Q: What does r²SCAN+rVV10 give for orthorhombic vanadium pentafluoride in P2₁2₁2₁?
A: The energy above the convex hull is 0.0 meV atom⁻¹, the E_coh is 4.51 eV per atom and the calculated density is 3.24 g/cm3.